First-principles data

- cubic SnSr6GeNF (F-43m, #216): r²SCAN0 volume 27.4 Å³ per atom
- tetragonal SnMnNa2S4 (I-4, #82), +3% biaxial strain in the (001) plane: hybrid DFT (HSE06) volume 25.8 Å³ per atom
- monoclinic Lu3Li2NaS6 (C2/m, #12): DFT-PBEsol volume 19.6 Å³ per atom
- cubic ZnCu4Er (F-43m, #216): HISS volume 14.8 Å³ per atom
- γ-germanium nitride, -1.5% uniaxial strain along [111]: DFT-PBEsol volume 9.9 Å³ per atom
- trigonal AlInPAs (P3m1, #156), at 2 GPa: DFT (r2SCAN) volume 23.6 Å³ per atom
- tetragonal Bi3Sr4Rb3KAs (I4mm, #107): DFT-PBEsol volume 44.1 Å³ per atom
- Na2BrF (P4/mmm): SCAN+rVV10 volume 19.9 Å³ per atom